Simulation summary

Be atom dissolved interstitially in amorphous Ti37Al27C36, relaxed from the largest voids, mean over sites; r2SCAN (remark: this method missed its lab check; a learned potential made the glass; the glass settled further at some sites; some hops end in hardly any well; single hops understate the barrier to diffusion); lowest barrier for a single hop 0.96 eV; E_sol(TS) of the lowest-barrier hop, ref. bulk Be 1.04 eV
Ti atom dissolved interstitially in amorphous ZrB2, relaxed from the largest voids, mean over sites; PBEsol on r2SCAN geometries (remark: the same calculation in r2SCAN missed its lab check; a learned potential made the glass; some hops end in hardly any well; single hops understate the barrier to diffusion); lowest barrier for a single hop 2.49 eV; E_sol(TS) of the lowest-barrier hop, ref. bulk Ti 2.33 eV